Computed values

trigonal Zr3TiS5Se3 in #156 by HSE06 -> calculated max. energy gap near EF 0.985 eV, calculated energy separation between the highest filled and lowest empty states 0.985 eV
CdZnS2 in P3m1, neutral Zn vacancy, 36-atom cell by PBE (remark: doubtful: the moment doesn't fit the electron count, so bands are partly filled on this k-mesh) -> net spin magnetisation per cell 0.887 μ_B, highest spin moment of any atom 0.114 μ_B
rhombohedral Bi2Te3 in R-3m by HSE06@PBE -> calculated energy gap 0.8 eV [measured: band gap = 0.15 eV (0 K)]
hexagonal Re-Co compound Re3Co (10-10) in #194, 9.2 Å film by LDA -> work function φ 5.0 eV